## near-interfacial V_O in an amorphous Al₂O₃/InGaZn₄O₇ bilayer, both layers amorphous, 3.0 Å from interface 1 in a-Al₂O₃, coordinated by 3 Al
TASK results
remark: one site in one model; a metastable level in HSE06; includes a wider rearrangement of the stack; not converged with the cell's size; the same calculation in HSE06 missed its lab check
thermodynamic transition level ε(+1/0) relative to the valence band maximum of amorphous InGaZn₄O₇: 1.91 eV

## dissociation of adsorbed Si₃H₈ into SiH₃SiH₂SiH₂* and H* on Si-terminated C54 TiSi₂(111)
r²SCAN+rVV10//rev-vdW-DF2 results
remark: the same calculation in rev-vdW-DF2 missed its lab check; it probably has a faster way to split
Ea from the adsorbed reactant: 0.17 eV
transition-state energy relative to the gas-phase reactant: -0.65 eV

## gaseous Mo(NtBu)2Cl⁺, cation of: bis(tert-butylimido)chloromolybdenum
ωB97M-V//ωB97X-D3(BJ) results
spin multiplicity of the ground state: 1

## chlorine-passivated silicon (001) surface with 2×1 periodicity, reaction Ge (second layer) + Si (top layer) → Ge (top layer) + Si (second layer) (direct exchange between the top two layers; the two bonded atoms swap places directly, with no adatom or vacancy to help), lateral cell area of 2.36 nm²
RPBE//r²SCAN+rVV10 results
remark: not checked against measurements
reaction energy (negative = exothermic): 0.28 eV

## Mo((CH3)3CN)2N adsorbed on Mo/N-terminated β-Mo2N(001)
rev-vdW-DF2 results
remark: the program warned about an electronic state
nearest-neighbour Mo_ads–N_surf distance: 2.00 angstrom
minimum Mo-Mo bond length between adsorbate and surface: 2.60 angstrom
nearest-neighbour N_ads–Mo_surf distance: 1.99 angstrom
length of the longest C-C bond within the adsorbed species: 1.54 angstrom
maximum Mo-N bond length within the adsorbate: 1.97 angstrom
adsorbate C–N bond length: 1.46 angstrom

## dissociative (e,2e) ionization of gas-phase Ru(C₂H₄)(CO)₂ to CO⁺ and neutral Ru(C₂H₄)(CO)
ωB97M-V//ωB97X-D3(BJ) results
remark: not checked against measurements; a ground state's spin is unsure
0 K thermochemical limit for the reaction: 15.93 eV

## Mo(110) (clean surface), C6H6 adsorbed, slab cell with a surface area of 1.12 nm²
optB88-vdW//r²SCAN+rVV10 results
remark: not checked against measurements
ΔE_ads for the molecularly adsorbed state (negative = stable): -2.32 eV

## gaseous iPr⁻, singlet, anion of: isopropyl radical
ωB97X-D3(BJ) results
remark: more diffuse functions might bind the anion more; the ion is at best metastable
Hirshfeld charge on each CH₃ group: -0.25 e
Hirshfeld group charge of CH: -0.50 e

## a free-standing (111) film of 5 cation layers cut from non-polar orthorhombic (Pbcn) ZrO2, indexed on a 5.0 × 5.6 × 5.2 Å cell, bare
r²SCAN+rVV10 results
remark: the same calculation in HSE06 missed its lab check; the Pbcn crystal isn't quite a minimum; it may have no barrier to the lower form; only metastable; the k-mesh can miss a band edge
depth of the bulk valence band maximum below the average of the two surface vacuum levels: 7.53 eV

## layered hexagonal AlN alloyed with Sc (41.7% of the cation sublattice), flat layers imposed, on a wurtzite-phase (0001) template at -2% epitaxial strain, single quasirandom Al₂₈Sc₂₀N₄₈ supercell
r²SCAN+rVV10 results
V/N_cation: 20.84 Å^3
lattice constant ratio (c/a): 1.413
mean biaxial stress (tension positive): -36.4 GPa

## amorphous Si₃N₄ with one added Ni atom, q = 0, average of the lowest-energy sites of the cells
DFT-r2SCAN results
remark: this method missed its lab check; a learned potential made the glass; the guest binds to a flaw of the glass in some cells
first-neighbour distance of the Ni atom: 1.95 angstrom

## α-Al₂O₃ (R3̄c), O-O pair (Oᵢ–Oᵢ), ground-state configuration in each charge state
DFT-r2SCAN results
remark: not checked against measurements
minimum principal component of the elastic dipole tensor for q = 0 (positive = expansive): 24.8 eV
intermediate eigenvalue of the elastic dipole tensor in charge state 0 (positive for lattice expansion): 32.3 eV
maximum eigenvalue of the elastic dipole tensor Pij for q = 0 (positive = expansive): 61.6 eV

## Hf(MeCp)2Me(OMe) adsorbed on hydroxylated anatase TiO2(001), with 4.7 terminal OH per nm², associative (non-dissociative) adsorption at 0.39 nm⁻²
r²SCAN+rVV10 results
remark: the real surface's reconstruction is left out
E_def,surf: 0.32 eV
molecular deformation energy on adsorption: 0.13 eV
adsorbate-surface interaction energy relative to the deformed fragments: -1.66 eV
E_ads,nl (nonlocal dispersion part of the adsorption energy): -0.58 eV

## non-crystalline In–Ga–Zn oxide with [In]:[Ga]:[Zn] = 1:3:2, Ga atom (bonded to 4 O; 3.96 Å from the defect) at an O vacancy holding two H (charge 0; as two H on metals; the missing O was bonded to 2 Ga and 1 Zn; nearest metals Ga at 1.7 Å, Zn at 2.0 Å, Ga at 2.0 Å, Ga at 3.1 Å and In at 3.4 Å)
DFT-r2SCAN results
remark: not checked against measurements; a learned potential made the glass; with the core hole its sign may differ
Ga 1s XPS binding energy shift (initial-state approximation) referenced to the mean of all Ga sites in the defect-free film: 0.05 eV
Ga 1s BE shift (initial state only, same atom, defective minus pristine): -0.06 eV

## gaseous SiI(NMe2)3, name: tris(dimethylamino)iodosilane
ωB97M-V without VV10//ωB97X-D3(BJ) results
permanent dipole moment (PDM): 2.91 D

## a-In₂O₃, In atom (bonded to 5 O; 3.76 Å from the defect) at an O vacancy holding one H (charge +1; as H on metal; the missing O was bonded to 3 In; nearest metals In at 2.0 Å, In at 2.2 Å, In at 2.5 Å, In at 3.2 Å and In at 3.7 Å)
LAK on r²SCAN geometries results
remark: such values missed their lab check, which had only other elements; a learned potential made the glass; the sign means little, as η is near 1
indium-115 quadrupolar coupling C_Q: -194 MHz

## anion dissociation (GaF(OH)₂⁻ → Ga(OH)₂⁻ + F, gas phase)
ωB97M-V//ωB97X-D3(BJ) results
remark: not checked against measurements
D(0 K): 4.16 eV

## cation-deficient wurtzite Al₀.₇₅Sc₀.₂₅N with 2.08% of cation sites vacant to compensate Ge on 6.25% of cation sites, stress-free, single Al₃₂Sc₁₂Ge₃N₄₈ special quasirandom structure, lowest-barrier path found without constraints for polarization reversal in 48 formula units
HSE06 on r²SCAN+rVV10 geometries results
calculated band gap Eg (at the transition state): 3.89 eV

## HfSiO4 (I41/amd), Cu on Hf's site, in its lowest form at each charge
DD-r²SCAN results
remark: not checked against measurements
(2-/3-) triple acceptor level above the valence band: 6.49 eV
dε(-2/-3)/dP, referenced to the VBM: 55 meV/GPa
pressure derivative of the (-2/-3) level depth below the conduction-band minimum: -31 meV/GPa

## amorphous Si3N4 with 4.3 NH2 and 4.3 NH per nm², reaction [C2H3O2]* + Hf(NO3)4 → NO3* + [C2H3O2]Hf(NO3)3 at a full inhibitor layer of acetic acid (bound by AcOH + NH2* → C2H3O2* + NH3; 4.3 per nm²), less one molecule per cell,, 1.16 nm² cell
rev-vdW-DF2//r²SCAN+rVV10 results
remark: not checked against measurements; from a constrained structure, not a true saddle; its edge-sharing tetrahedra may be unusually reactive; one patch of a glass that a learned potential made; the slab has a lower form
apparent barrier (transition state vs. separated reactants): 0.95 eV
activation barrier from the adsorbed state: 2.02 eV

## L12 Ni₃Si, (001) single crystal, in-plane transport perpendicular to [100], fully diffuse surface scattering (p = 0)
r²SCAN + a Boltzmann size-effect model results
remark: not checked against measurements; its bulk resistivity comes from a calculation that missed its lab check
resistivity at 295 K for a film thickness of 5 nm: 52.0 μΩ-cm
resistivity at 295 K for a film thickness of 10 nm: 44.4 μΩ-cm
resistivity at 295 K for a film thickness of 20 nm: 40.0 μΩ-cm

## polar o-Hf₀.₅Zr₀.₅O₂ with 6.25% of the cations replaced by Fe and 1.56% of the O sites left vacant as compensation, stress-free, single Hf₁₅Zr₁₅Fe₂O₆₃ special quasirandom structure, collective polarization reversal through the nonpolar tetragonal intermediate
DFT (LDA) results
remark: the same calculation in r2SCAN+rVV10 missed its lab check; the tetragonal structure is distorted; real films switch at far lower fields
forward intrinsic coercive field (maximum-slope estimate from the switching path): 11.2 MV/cm
intrinsic Ec from the steepest slope of the path (backward): 10.5 MV/cm

## AlF2 adsorbed on Rh(211)
rev-vdW-DF2 results
Bader charge on the adsorbate (net): 0.51 e
ΔΦ (after minus before adsorption) at one adsorbate per 1.07 nm²: 0.60 eV
top harmonic vibrational frequency of the adsorbed species: 771 cm^-1

## reaction in water in which HF, acting with H₃PO₄, cleaves the Si–O bond of a SiF₃-OSi(OH)₃ cluster used to model SiO₂, 1 M pre-complexed etchant, +3 explicit H2O, associative route
PBE0-D3(BJ)/SMD//B3LYP-D4 results
remark: this method missed its lab check; in ωB97M-V/SMD it lies below a neighboring minimum, so is no barrier from that side
relative Gibbs energy of the third transition state (hydrogen transfer, 25 °C, separated reactants = 0): 15.5 kJ/mol
G(TS4) − G(separated reactants) for H transfer at 25 °C: 32.0 kJ/mol